Simulation summary

Within PET-MAD-S 1.6 (machine-learned potential), hexagonal Au2CuSn3 (P6_322) is found to have a lowest optical phonon at the zone centre (negative if imaginary) of 33.44 cm⁻¹.

Within DFT (PBEsol), Ca2Au3Al4Si2 (Cmmm) is found to have a lowest optical phonon at the zone centre (negative if imaginary) of 58.71 cm⁻¹.

Within DFT (PBEsol), rhombohedral CoPd3Ni3 (R3m) is found to have a lowest optical phonon at the zone centre (negative if imaginary) of 52.58 cm⁻¹.

Within DFT (PBEsol), orthorhombic Ba2HgSbBi (Cmc2_1) is found to have a lowest optical phonon at the zone centre (negative if imaginary) of 31.48 cm⁻¹.

Within DFT (PBEsol), tetragonal Fe5Pt3Pd2 (P4/mmm) is found to have a lowest optical phonon at the zone centre (negative if imaginary) of 47.19 cm⁻¹.

hexagonal Hf3PtCu2Zn3 (P-62m) was studied in PET-MAD-S 1.6 (machine-learned potential) (remark: doubtful: it relaxed to a cell whose proportions differ from the given one's by over 8%), where its lowest optical phonon at the zone centre (negative if imaginary) equals 91.41 cm⁻¹.

trigonal CrSeBr (P3m1) was studied in rVV10, where its lowest optical phonon at the zone centre (negative if imaginary) equals 112.5 cm⁻¹.

Within DFT (PBEsol), trigonal Cs2PbF6 (P-3m1) is found to have a lowest optical phonon at the zone centre (negative if imaginary) of 51.31 cm⁻¹.